Simulation summary

Within a tunnelling model on HSE06 with spin–orbit coupling, phosphorus replacing silicon at site 1 (surrounded by 2 Ge and 2 Si) in atomic layer 3 of sample 9 of an amorphous Ti₀.₅₀(Si,Ge)0.50 contact on Si₀.₅Ge₀.₅ is found to have a log base 10 of the area-specific contact resistance in Ω cm² of -9.37.
Within a tunnelling model on HSE06 with spin–orbit coupling, the indium atom replacing silicon at film site 10, with 4 titanium and 3 silicon neighbours, in wide sample 10 of an amorphous Ti₀.₅₀Si₀.₅₀ contact to silicon is found to have a log base 10 of the area-specific contact resistance in Ω cm² of -8.51.